Calculated properties

r²SCAN predicts that CmIrH$_6$ (space group R$\bar{3}$m) has a density-of-states mass of conduction electrons of 1.7 m_e, a N$_c$ at room temperature of 5.7e+19 per cm³, an energy separation to the next conduction band of the same spin of 0.30 eV, a m$_h$* of 0.48 m_e, a m$_h$* (DOS) of 0.58 m_e and a VB effective density of states at room temperature of 1.1e+19 per cm³. r²SCAN gives Rb$_3$Tb$_2$YO$_6$ (rubidium terbium yttrium oxide) (space group C2/m) a density-of-states mass of conduction electrons of 1.3 m_e, a N$_c$ at room temperature of 3.8e+19 per cm³, a gap to the next-higher conduction band of 0.92 eV, a m$_h$* of 2.4 m_e, a m$_h$* (DOS) of 8.0 m_e and a VB effective density of states at room temperature of 5.7e+20 per cm³. r²SCAN+U+rVV10 predicts that Rb$_2$CoCl$_5$ (rubidium cobalt chloride) (space group P2/m) has a density-of-states mass of conduction electrons of 8.9 m_e, a N$_c$ at room temperature of 6.7e+20 per cm³, an energy separation to the next conduction band of the same spin of 1.73 eV, a m$_h$* of 1.5 m_e, a m$_h$* (DOS) of 3.2 m_e and a VB effective density of states at room temperature of 1.4e+20 per cm³. r²SCAN+rVV10 predicts that C$_5$H$_5$BO$_4$ (space group P2$_1$/c) has a density-of-states mass of conduction electrons of 11 m_e, a N$_c$ at room temperature of 8.9e+20 per cm³, a gap to the next-higher conduction band of 0.00 eV, a m$_h$* of 2.5 m_e, a m$_h$* (DOS) of 4.6 m_e and a VB effective density of states at room temperature of 2.5e+20 per cm³.